With DFT-PBEsol, we obtain for the band of the C-C stretch of CH3 bonded to C (mixed with the N-C stretch of CH2 bonded to C and N; rock of CH3 bonded to C; the lower in wavenumber of 2 such; one mode per cell) at the reacting site before the step O-H* + O-Hf(NEtMe)3* → (O)2Hf(NEtMe)2* + HNEtMe (earlier: Hf(NEtMe)4 binds at O-H and loses NEtMe as HNEtMe) on a-SiO2 (4.1 OH/nm²) (supercell cross-section 1.5 nm²) (remark: one small patch, and a learned potential made the glass) a mean bond length ⟨r⟩ of the stretching bonds of 1.522 Å.